Simulation summary

Within hybrid DFT (HSE06), a (100)-oriented surface of PbSbO2Cl (#63) (t_film = 8.5 Å) is found to have a theoretical electronic band gap of 2.13 eV.